originally adsorbate-free amorphous InGaZnO$_4$ following an uptake of 12.0 HF per nm², A = 1.16 nm² per surface cell by r2SCAN+rVV10 (remark: a rebuilt layer, which a real surface needn't reach; one patch of a glass that a learned potential made) -> mean Bader charge of added F bonded to 1 Ga -0.77 e, ⟨d(F–Ga)⟩ for added F bonded to 1 Ga 1.827 Å
gas-phase dissociation SiEt3 → SiEt2 + C2H5 by r2SCAN-D4//ωB97X-D3(BJ) (remark: not checked against measurements) -> dissociation energy at 0 K 2.58 eV
2×1-reconstructed Si(100) with both atoms of each dimer terminated by one H apiece, reaction Si-H* + Mo(NMe2)4 → Si-Mo(NMe2)3* + HNMe2 (Mo(NMe2)4 = tetrakis(dimethylamido)molybdenum), slab cell with a surface area of 1.18 nm² by r2SCAN+rVV10 (remark: not checked against measurements) -> ΔE$_{rxn}$ (separated reactants → separated products) -0.52 eV
Cu in Fm$\bar{3}$m, No. 225, interstitial N-N pair, supercell of 108 sites, pair distance 3.71 Å, 1 shared host neighbour, each N with 6 neighbouring Cu by r2SCAN (remark: not checked against measurements) -> binding energy E$_b$ (positive values indicate an attractive interaction) 0.150 eV
TiO$_2$:Zr (rutile, 1 Zr_Ti in 8 f.u.), (001) film biaxially strained by 0%, C2/m structure, indexed on the parent rutile cell with a ≤ b, single domain, clamped at constant strain, 0 K by r2SCAN+rVV10 with PBEsol's Born charges and ε∞ (remark: this method missed its lab check; undoped rutile TiO2 comes out much too soft) -> mean static relative permittivity 189, static k value in the film thickness direction 244, static dielectric tensor component ε$_{aa}$ 162, static dielectric constant along b 162, static dielectric constant along c 244
non-crystalline Ta$_2$O$_5$ with 4.7 surface OH groups per square nanometer, reaction O-H* + Ru(EtCp)2 → O-Ru(EtCp)* + EtCpH (Ru(EtCp)2 = bis(ethylcyclopentadienyl)ruthenium) at a full inhibitor layer of (dimethylamino)trimethylsilane (bound by SiMe3(NMe2) + H* → SiC3H9* + C2H7N; 3.9 per nm²), less one molecule per cell,, slab cell with a surface area of 1.27 nm² by optB88-vdW//r2SCAN+rVV10 (remark: not checked against measurements; one patch of a glass that a learned potential made; the slab has a lower form) -> ΔE‡ relative to the separated reactants 1.48 eV, TS energy on the inhibited surface relative to that on the uninhibited surface, each at its best site 1.64 eV, reaction energy from the separated reactants to the adsorbed products 0.81 eV, ΔE$_{rxn}$ (separated reactants → separated products) 1.76 eV
TiAl$_3$ in I4/mmm, No. 139, copper diffusing by the vacancy mechanism, substitutional on the Al site, paired with V_Al by RPBE on r2SCAN geometries (remark: the same calculation in r2SCAN missed its lab check) -> extrinsic diffusion activation energy (fixed vacancy concentration) 1.00 eV
H-covered Si(001)-2×1, with its top three layers of Ge, reaction H* + H* → H2(g) (recombinative desorption; both atoms leave one Ge atom) with both atoms from the first of two neighbouring top atoms that aren't dimerised (GeH-H and GeH-H), lateral cell area of 2.36 nm² by rev-vdW-DF2//r2SCAN+rVV10 (remark: not checked against measurements) -> energy change of reaction, final state = separated products 0.51 eV, ΔE(ads. products), pre-desorption reaction energy 0.78 eV